| Compound | Case | Method | Remark | ¹⁷O quadrupolar coupling constant C_Q [MHz] |
|---|---|---|---|---|
| melt-quenched amorphous InGaZnO$_4$ (quench rate 3 K/ps) | O atom (bonded to 3 In and 1 Ga; 2.85 Å from the defect) at an O vacancy (charge 0; the missing O was bonded to 2 In, 1 Ga and 1 Zn; nearest metals Zn at 1.5 Å, In at 1.9 Å, Ga at 2.1 Å, In at 3.0 Å and Ga at 3.6 Å) | LAK on r2SCAN geometries | such values missed their lab check; a learned potential made the glass; includes a lasting rearrangement of the glass | 2.08 |